Q: What does DD-PBE0 on HSE06 geometries give for Li on Ga's site next to Si on Ga's site in wurtzite GaN (P63mc) (charge +1, spin 1, about C1 symmetry)?
A: The total gallium spin population is -0.03 electrons, the total lithium spin population is 0.06 electrons, the total nitrogen spin population is 1.98 electrons and the total silicon spin population is 0.00 electrons.